| compound | symmetry | method | result | experiment |
|---|---|---|---|---|
| KPb$_{2}$Cl$_{5}$ (potassium lead chloride) | P2$_{1}$/c, #14 | r²SCAN+rVV10 | energy spacing of the two uppermost valence bands 0.05 eV | - |
| intermetallic YAu$_{4}$Ga$_{2}$Al | R$\bar{3}$m, #166 | DFT (r2SCAN) | enthalpy of formation -0.48 eV per atom | - |
| Sr$_{2}$Zn$_{3}$GaGe$_{4}$ (strontium zinc gallium germanide) | P$\bar{4}$m2, #115 | DFT (r2SCAN) | 3d-projected electron count per Zn site in the occupied bands 10; mean energy of the filled zinc 3d states measured from the Fermi level -7.83 eV; 4s-projected electron count per Ga site in the occupied bands 1.2; mean energy of the filled gallium 4s states measured from the Fermi level -6.89 eV; 4p-projected electron count per Ga site in the occupied bands 2.2; mean energy of the filled gallium 4p states measured from the Fermi level -4.66 eV | - |
| YCuSnTeSe$_{2}$ | Cmcm, #63 | r²SCAN+rVV10 | average electron effective mass 0.44 m_e | - |
| intermetallic SrCuSn$_{4}$ | P2$_{1}$/m, #11 | DFT (r2SCAN) | 3d-projected electron count per Cu site in the occupied bands 9.7; mean energy of the filled copper 3d states measured from the Fermi level -3.51 eV; 5s-projected electron count per Sn site in the occupied bands 1.6; mean energy of the filled tin 5s states measured from the Fermi level -6.91 eV; 5p-projected electron count per Sn site in the occupied bands 2.8; mean energy of the filled tin 5p states measured from the Fermi level -2.72 eV | - |
| maricite-type sodium iron phosphate | - | r²SCAN+U | electron effective mass along a 1.1 m_e; conduction-band effective mass along c 1.2 m_e; electron effective mass along b 1.2 m_e | - |
| ordered EuI$_{1.5}$Br$_{0.5}$ | P3m1, #156 | r²SCAN+rVV10 | electron eff. mass (ab plane) 0.49 m_e; conduction-band effective mass along c 11 m_e | - |
| TlNpSnSe$_{3}$ (thallium neptunium tin selenide) | P2$_{1}$/m, #11 | r²SCAN+rVV10 | mean Tl Bader volume 32.2 Å³; mean Np Bader volume 21.9 Å³; mean Sn Bader volume 25.4 Å³; mean Se Bader volume 34.2 Å³ | - |
| Sr6IrPt | Amm2 | r²SCAN+rVV10 | 5d-projected electron count per Ir site in the occupied bands 8.9; mean energy of the filled iridium 5d states measured from the Fermi level -1.69 eV; 5d-projected electron count per Pt site in the occupied bands 9.6; mean energy of the filled platinum 5d states measured from the Fermi level -2.87 eV | - |
| NaYAt4 | P2/m | r²SCAN+rVV10 | mean atomic volume 41.8 Å3/atom | - |
| C$_{2}$H$_{7}$N$_{4}$O$_{5}$PZn | P2$_{1}$/c, #14 | r²SCAN+rVV10 | conduction-band effective mass along c 3.1 m_e; electron effective mass along b 12 m_e; conduction-band effective mass along the bc-plane normal 30 m_e | - |
| EuS (europium sulfide) | Pm$\bar{3}$m, #221 | hybrid DFT (HSE06) | calculated band gap E$_{g}$ 0.72 eV | EuS (Fm-3m): optical gap 1.64 eV (298 K, absorption edge, optical absorption) |